{"compound": "Ni5 Pd1 Sn2", "space_group": "Pmm2, #25", "method": "RPBE", "mean density of states in a window of roughly ±0.2 eV centred on EF [states/eV per atom]": 0.651}
{"compound": "Ag2 Sr1", "space_group": "Imma, #74", "method": "DFT (PBE)", "mean density of states in a window of roughly ±0.2 eV centred on EF [states/eV per atom]": 0.366}
{"compound": "Pt1 Ru2", "space_group": "C2/m, #12", "system": "+6.75% shear strain between [001] and [010]", "method": "DFT (PBEsol)", "mean density of states in a window of roughly ±0.2 eV centred on EF [states/eV per atom]": 0.931, "strain energy [meV/atom]": 28.65, "tangential stress [GPa]": 9.775}
{"compound": "Hf1 P2 Sr1", "space_group": "R-3m, #166", "method": "WC", "mean density of states in a window of roughly ±0.2 eV centred on EF [states/eV per atom]": 0.153, "⟨vF⟩ [10⁵ m/s]": 5.916}
{"compound": "F1 K2 N1", "space_group": "P-6m2, #187", "system": "at 5 GPa", "method": "DFT (PBEsol)", "mean density of states in a window of roughly ±0.2 eV centred on EF [states/eV per atom]": 0.647}
{"compound": "HgTe", "space_group": "Fm-3m", "system": "on the lattice of SrTe", "method": "DFT (PBE)", "mean density of states in a window of roughly ±0.2 eV centred on EF [states/eV per atom]": 0.853, "⟨vF⟩ [10⁵ m/s]": 5.550}
{"compound": "SnGePb", "space_group": "Imm2", "method": "r2SCAN meta-GGA", "mean density of states in a window of roughly ±0.2 eV centred on EF [states/eV per atom]": 0.119}
{"compound": "Al5 In2", "space_group": "C2/m, #12", "system": "+0.5% biaxial strain in the (100) plane", "method": "DFT (PBEsol)", "mean density of states in a window of roughly ±0.2 eV centred on EF [states/eV per atom]": 0.388}
{"compound": "B1 Cr2 Hf4 N1", "space_group": "P-3m1, #164", "method": "r2SCAN meta-GGA", "mean density of states in a window of roughly ±0.2 eV centred on EF [states/eV per atom]": 0.772, "spin polarization ratio near the Fermi energy [%]": 6.75, "largest on-site spin moment [μ_B]": 3.042}
{"compound": "Er1 Nb1 O4", "space_group": "I-4m2, #119", "method": "r2SCAN meta-GGA", "remark": "doubtful: the average over energy may be far from the value at the Fermi level itself, and can even change the other way", "mean density of states in a window of roughly ±0.2 eV centred on EF [states/eV per atom]": 0.922}
{"compound": "Hf1 N2 Nb1", "space_group": "P-6m2, #187", "method": "DFT (PBE)", "mean density of states in a window of roughly ±0.2 eV centred on EF [states/eV per atom]": 0.337, "⟨vF⟩ [10⁵ m/s]": 4.673}
{"compound": "Cu1 In1 O2", "space_group": "P4mm, #99", "method": "r2SCAN meta-GGA", "mean density of states in a window of roughly ±0.2 eV centred on EF [states/eV per atom]": 0.357, "⟨vF⟩ [10⁵ m/s]": 5.019}